r2SCAN+rVV10 shifted to the HSE06 gap run on monoclinic SrMg5Br12 in C2/m finished: refractive index n for 589 nm light polarised normal to (001) = 1.84, refractive index along the b axis at 589 nm = 1.87, n (E ∥ a, λ = 589 nm) = 1.87
r2SCAN shifted to the HSE06 gap run on rhombohedral CsTlO2 in R-3m finished: no(589 nm) = 2.40, index of refraction for c-polarized light (589 nm) = 2.30
r2SCAN shifted to the HSE06 gap run on CuPt2S4 in P2/m finished: refractive index (589 nm, 45° from c) = 4.38, refractive index at 589 nm in a direction 20° from the a axis = 5.48, refractive index along the b axis at 589 nm = 4.75
r2SCAN+U+rVV10 shifted to the HSE06 gap run on triclinic Mn3(SeO3)4 in P-1 finished: refractive index at 589 nm in a direction 38° from the a axis = 2.04, 589 nm refractive index along an indicatrix axis inclined at 34° to b = 2.14, refractive index (589 nm, 32° from c) = 2.31
r2SCAN+U shifted to the HSE06 gap run on BiNi2BP2O10 in P21/m finished: refractive index (589 nm, 16° from c) = 1.85, refractive index along the b axis at 589 nm = 1.86, refractive index at 589 nm in a direction 34° from the a axis = 1.87
r2SCAN+rVV10 shifted to the HSE06 gap run on TbFe(CN)6·4H2O in Cmcm finished: n (E ∥ a, λ = 589 nm) = 1.70, refractive index along the b axis at 589 nm = 1.67, index of refraction for c-polarized light (589 nm) = 1.67
r2SCAN shifted to the HSE06 gap run on monoclinic LaCuTeS in P21/c finished: refractive index at 589 nm in a direction 20° from the a axis = 3.51, refractive index along the b axis at 589 nm = 3.84, refractive index (589 nm, 16° from c) = 3.97
r2SCAN+rVV10 shifted to the HSE06 gap run on CrPHS in R3m finished: no(589 nm) = 4.24, index of refraction for c-polarized light (589 nm) = 3.18
r2SCAN+rVV10 shifted to the HSE06 gap run on triclinic C13H15Cl2NO3Ru in P-1 finished: 589 nm refractive index along an indicatrix axis inclined at 36° to b = 1.76, refractive index at 589 nm in a direction 34° from the a axis = 1.86, refractive index (589 nm, 37° from c) = 1.93
r2SCAN+U shifted to the HSE06 gap run on orthorhombic SrMnO(BO3) in Pnma finished: n (E ∥ a, λ = 589 nm) = 1.81, refractive index along the b axis at 589 nm = 1.97, index of refraction for c-polarized light (589 nm) = 1.93
r2SCAN shifted to the HSE06 gap run on monoclinic Ca2CmNbO6 in Pc finished: refractive index (589 nm, 15° from c) = 2.05, refractive index along the b axis at 589 nm = 2.08, refractive index at 589 nm in a direction 20° from the a axis = 2.09
r2SCAN shifted to the HSE06 gap run on monoclinic Pb2(SeO4)F2 in C2/c finished: refractive index (589 nm, 4° from c) = 1.96, refractive index along the b axis at 589 nm = 1.96, 589 nm index of refraction with vibration direction approximately normal to (100) = 2.00